Simulation summary

Within DFT-PBEsol, the (1 1 0) surface plane of rock-salt lead(II) sulfide (6.3 Å film) is found to have an E_surf of 0.65 J/m2.
The (0 0 1) surface plane of RbSnCl2I (P21/m) (8.2 Å film) was studied in PBEsol+D3(BJ) (remark: doubtful: it includes the strain energy of another functional's geometry), where its E_surf equals 0.19 J/m2.